{"compound": "Y₅Zr₃N₈", "space_group": "R3̄m", "system": "Vac(N) (q = 0) center (next to 4 Y and 2 Zr), 32-atom supercell, referenced to the pure elements", "method": "r²SCAN+D3(BJ)-ATM", "formation enthalpy [eV]": 4.54}
{"compound": "Ni₂VPO₇", "space_group": "Cm", "system": "Va(O) (q = 0) center (site 3 of 5), 33-atom supercell, referenced to the pure elements", "method": "PBEsol", "formation enthalpy [eV]": 4.16}
{"compound": "Hg3Zn5SSe7", "space_group": "Pm", "system": "neutral Li interstitial, 32-atom cell, from the pure elements", "method": "SCAN+rVV10", "remark": "doubtful: it includes the strain energy of another functional's geometry", "formation enthalpy [eV]": -0.50}
{"compound": "ordered ZnIn₀.₅Al₁.₅O₄", "space_group": "R3̄m", "system": "Vac(O) (q = 0) center (next to 3 Al and 1 Zn), 28-atom supercell, referenced to the pure elements", "method": "MACE-MPA-0 (machine-learned potential)", "formation enthalpy [eV]": 6.23}
{"compound": "MnI₄", "space_group": "P1̄", "system": "Vac(I) (q = 0) center (1-fold site), 30-site supercell, μ_Mn at the Mn-rich limit", "method": "optB88-vdW", "remark": "doubtful: it includes the strain energy of another functional's geometry", "formation enthalpy [eV]": 0.39}
{"compound": "Ru₂IrSi₃", "space_group": "P4/mmm", "system": "Vac(Ru) (q = 0) center, 24-atom supercell, referenced to the pure elements", "method": "optB88-vdW", "remark": "doubtful: it includes the strain energy of another functional's geometry", "formation enthalpy [eV]": 0.92}
{"compound": "CaPd₂P₂", "space_group": "P2/m", "system": "Vac(Ca) (q = 0) center, 30-atom supercell, referenced to the pure elements", "method": "PBEsol", "formation enthalpy [eV]": 3.17}
{"compound": "VNbW₂O₁₀", "space_group": "P4mm", "system": "Wᵢ (q = 0) center, 28-atom supercell, referenced to the pure elements", "method": "HSE06", "remark": "doubtful: it includes the strain energy of another functional's geometry", "formation enthalpy [eV]": 3.68}
{"compound": "Zr₂TaGe₂", "space_group": "P4/mbm", "system": "Vac(Zr) (q = 0) center, 40-atom supercell, referenced to the pure elements", "method": "PET-MAD-S 1.6 (machine-learned potential)", "formation enthalpy [eV]": 3.44}
{"compound": "copper titanate", "space_group": "P1̄", "system": "Vac(Ti) (q = 0) center, 30-atom supercell, referenced to the pure elements", "method": "LDA", "remark": "doubtful: it includes the strain energy of another functional's geometry", "formation enthalpy [eV]": 11.42}
{"compound": "Ca₂La₂Ru", "space_group": "P4/mmm", "system": "Vac(Ca) (q = 0) center (12-fold site), 30-atom supercell, referenced to the pure elements", "method": "SOGGA", "remark": "doubtful: it includes the strain energy of another functional's geometry", "formation enthalpy [eV]": 1.15}
{"compound": "Ge2SbS3", "space_group": "P-1", "system": "neutral S vacancy (next to 1 Ge and 2 Sb), 36-atom cell, from the pure elements", "method": "HSE06", "remark": "doubtful: it includes the strain energy of another functional's geometry", "formation enthalpy [eV]": 1.27}
{"compound": "CrTiCN", "space_group": "P-1", "system": "neutral Cr vacancy (next to 4 C and 2 N), 32-atom cell, from the pure elements", "method": "MACE-MPA-0 (machine-learned potential)", "remark": "doubtful", "formation enthalpy [eV]": 3.05}
{"compound": "MgAg₃", "space_group": "C2/m", "system": "Mg(Ag) (q = 0) center (site 3 of 3), 32-site supercell, μ_Ag at the Ag-rich limit", "method": "HSE06", "remark": "doubtful: it includes the strain energy of another functional's geometry", "formation enthalpy [eV]": 0.57}
{"compound": "CsNa₂Bi", "space_group": "R3̄m", "system": "Arᵢ (q = 0) center, 32-atom supercell, referenced to the pure elements", "method": "HSE06", "remark": "doubtful: it includes the strain energy of another functional's geometry", "formation enthalpy [eV]": 0.58}
{"compound": "PtNi₃Si₂", "space_group": "P4mm", "system": "Vac(Ni) (q = 0) center (13-fold site), 24-atom supercell, referenced to the pure elements", "method": "MACE-MPA-0 (machine-learned potential)", "formation enthalpy [eV]": 1.06}
{"compound": "TaNb₅P₆", "space_group": "C2", "system": "Vac(P) (q = 0) center (site 2 of 4), 36-atom supercell, referenced to the pure elements", "method": "SOGGA", "remark": "doubtful: it includes the strain energy of another functional's geometry", "formation enthalpy [eV]": 4.63}
{"compound": "ScMo₂Al₄", "space_group": "I4/mmm", "system": "Vac(Mo) (q = 0) center, 28-atom supercell, referenced to the pure elements", "method": "vdW-DF3-opt2", "remark": "doubtful: it includes the strain energy of another functional's geometry", "formation enthalpy [eV]": 1.86}
{"compound": "Hf2NbMn8Al", "space_group": "P3m1", "system": "neutral Al-on-Mn antisite (next to 6 Mn), 36-atom cell, from the pure elements", "method": "SevenNet-0 (machine-learned potential)", "formation enthalpy [eV]": -0.25}
{"compound": "SrCaMo2O8", "space_group": "I-4m2", "system": "neutral Mo vacancy (site 2 of 2), 36-atom cell, from the pure elements", "method": "r2SCAN", "formation enthalpy [eV]": 16.59}
{"compound": "Sc₆Ga₂O", "space_group": "Fm3̄m", "system": "Vac(Sc) (q = 0) center, 36-atom supercell, referenced to the pure elements", "method": "r²SCAN+D3(BJ)", "formation enthalpy [eV]": 1.08}
{"compound": "LaCo₂Zn₅", "space_group": "Immm", "system": "Vac(La) (q = 0) center, 32-atom supercell, referenced to the pure elements", "method": "r2SCAN", "formation enthalpy [eV]": 4.44}
{"compound": "Sc₂Cu₂Si₃", "space_group": "P2₁/m", "system": "Vac(Si) (q = 0) center (6-fold site), 28-atom supercell, referenced to the pure elements", "method": "HSE06", "remark": "doubtful: it includes the strain energy of another functional's geometry", "formation enthalpy [eV]": 2.33}
{"compound": "Sr₂AgGe₂", "space_group": "C2/m", "system": "Cᵢ (q = 0) center, 30-atom supercell, referenced to the pure elements", "method": "PBEsol", "formation enthalpy [eV]": 1.97}
{"compound": "LiZn2GaO4", "space_group": "I-42m", "system": "neutral Li vacancy, 32-atom cell, from the pure elements", "method": "HSE06", "remark": "doubtful: it includes the strain energy of another functional's geometry", "formation enthalpy [eV]": 5.81}
{"compound": "GdCo2Si2", "space_group": "I4/mmm", "system": "neutral Co-on-Gd antisite, 40-atom cell, from the pure elements", "method": "PBEsol", "formation enthalpy [eV]": 4.13}
{"compound": "Ca₂Pd₃AgAs₄", "space_group": "P4̄m2", "system": "Agᵢ (q = 0) center, 40-atom supercell, referenced to the pure elements", "method": "PET-OMat-S (machine-learned potential)", "formation enthalpy [eV]": 1.66}
{"compound": "Mg₆SiO₈", "space_group": "Fm3̄m", "system": "Vac(O) (q = 0) center (6-fold site), 60-atom supercell, referenced to the pure elements", "method": "LDA", "remark": "doubtful: it includes the strain energy of another functional's geometry", "formation enthalpy [eV]": 7.59}
{"compound": "kononovite (NaMgSO₄F)", "system": "Vac(S) (q = 0) center, 32-atom supercell, referenced to the pure elements", "method": "PBEsol", "formation enthalpy [eV]": 14.42}
{"compound": "Ta₃Nb₂VC₆", "space_group": "C2/m", "system": "Va(Nb) (q = 0) center, 36-atom supercell, referenced to the pure elements", "method": "HSE06", "remark": "doubtful: it includes the strain energy of another functional's geometry", "formation enthalpy [eV]": 4.49}
{"compound": "ordered In₂.₅Ga₀.₅S₄", "space_group": "I4̄", "system": "Hᵢ (q = 0) center, 28-atom supercell, referenced to the pure elements", "method": "LDA", "remark": "doubtful: it includes the strain energy of another functional's geometry", "formation enthalpy [eV]": 0.42}
{"compound": "VRhSb", "space_group": "F-43m", "system": "neutral V vacancy, 24-atom cell, from the pure elements", "method": "PET-OMat-S (machine-learned potential)", "formation enthalpy [eV]": 0.33}